{"compound": "potassium iron telluride (KFeTe2)", "space_group": "C2/m, #12", "method": "r2SCAN meta-GGA", "mean atomic volume [Å^3/atom]": 35.2}
{"compound": "CaCu3(OH)6Cl2", "space_group": "C2, #5", "method": "r2SCAN+rVV10", "mean atomic volume [Å^3/atom]": 11.1}